DFT results

1. ZrICl in P21/m: HSE06+D3 volume per atom 25 Å³/atom
2. Ag1 Ga1 Hg1 Se3 in C222_1: r2SCAN net spin moment 0.0 Bohr magnetons per atom